Calculated properties

DFT (r2SCAN) predicts that La3 Lu5 Pd4 [Pmm2] has a volume of 27 A^3/atom. DFT (r2SCAN) gives C1 Fe1 Mn2 [P2$_{1}$/c] a shear modulus of 65 GPa and a modulus of elasticity in tension of 165 GPa. hybrid DFT (HSE06) predicts that BaCd4S5 [P-4m2] has a theoretical band-gap energy of 2.5 eV. r²SCAN+rVV10 predicts that ordered Ge$_{0.75}$Si$_{0.25}$S$_{2}$ [Cc] (remark: without LO-TO splitting) has a highest phonon wavenumber at q = 0 (without LO–TO splitting) of 553 cm^-1. DFT (r2SCAN) predicts that Ca2 Cu3 Zn14 [R$\bar{3}$m] has a volume of 15 A^3/atom. r²SCAN+rVV10 gives Mg2 Sn1 Te4 [I$\bar{4}$] a density of 4.64 g/cm³, an energy relative to competing phases of 53 meV/atom and a cohesive energy of 3.07 eV/atom. DFT (r2SCAN) gives Ge1 O1 S1(121) [I2$_{1}$2$_{1}$2$_{1}$] (remark: perhaps lowered by a distortion) a surface energy per unit area of 0.6 J/m2. r²SCAN with the coupling to phonons gives Li1 Mo3 N4 [R3m] a r2SCAN Sommerfeld coefficient of 13.40 mJ/(mol K²). r²SCAN+rVV10 gives MgCdSe4 [P21/c] a bulk elastic modulus of 58 GPa. HSE06 with spin-orbit coupling gives F6 Pb4 Te1 [R$\bar{3}$m] a theoretical band-gap energy of 1.7 eV. DFT (r2SCAN) gives Ga1 In1 Mg3 Sb8 Sn3 [P$\bar{4}$] a magnetization M of 0.0 μB/atom. r²SCAN+rVV10 predicts that B1 Cd1 Li1 S3(11$\bar{1}$) [Cc] has a surface energy per unit area of 0.6 J/m2. DFT (r2SCAN) predicts that B6 Mo1 W2(311) [Cmcm] has a surface energy per unit area of 3.3 J/m2. r²SCAN+rVV10 gives Ir1 Li1 Te1 [P6$_{3}$/mmc] a magnetization M of 0.0 μB/atom. r²SCAN's bands fitted to HSE06's (with spin-orbit coupling) predicts that Ga1 O1 [Pbca] (temperature: 300, bands: hse06, carriers: electrons, doping: 19) has an energy gap E$_{g}$ of the band structure used, at the HSE06+SOC level of 3.11 eV. evGW0 predicts that Al3 Li1 Se14 Y6 [P3] has a theoretical band-gap energy of 3.4 eV. DFT (r2SCAN) gives Fe2 Ga1 [I4/mmm] a magnetization M of 1.7 μB/atom. DFT (r2SCAN) gives Ba6 In2 Ni1 [P2$_{1}$/c] a bulk elastic modulus of 13 GPa. r²SCAN+rVV10 gives ordered Mg$_{0.5}$Zn$_{0.5}$As [Pca2$_{1}$] an energy relative to competing phases of 77 meV/atom. Boltzmann equation in r²SCAN gives Be3CoS4 [I-42m] (temperature: 300) (remark: without scattering by spins) an orientation-averaged phonon thermal conductivity at 300 K from r²SCAN Boltzmann transport calculations of 41.96 W/m-K, a smallest principal value of the lattice thermal conductivity tensor at 300 K calculated with the r²SCAN functional of 34.3 W/m-K and a κ$_{L}$ anisotropy (max/min) at 300 K from the r²SCAN phonon BTE of 1.33. r²SCAN+rVV10 predicts that Ga1 Pt3 Zn2(301) [Pmmm] has a vacuum work function of 5.0 eV. r²SCAN+U predicts that O6 Rh1 Sb1 Ti1 [P4$_{2}$nm] has a density of 6.21 g/cm³ and an energy relative to competing phases of 3 meV/atom. DFT (r2SCAN) gives Nb3 O8 Zr1 [P$\bar{4}$m2] a minimum ħω_p over polarizations of 0.12 eV, an intermediate-to-maximum principal plasma frequency ratio of 1, a solar absorptance of a flat surface of 52 %, a visible light transmittance of a film 10 nm thick of 81 %, a quasi-static Q$_{LSPR}$ (−ε$_{1}$/ε$_{2}$) at 633 nm of 0.00 and an optical reflectivity at a wavelength of 633 nm of 49 %. r²SCAN+rVV10 predicts that Sc3Sb2S [P-3m1] has a spectral width of the hyperbolic region of 0.14 eV, a chroma of 4, a L* of 71, a colour coordinate a* of 1, a b* value of 4 and a minimum ħω_p over polarizations of 2.21 eV.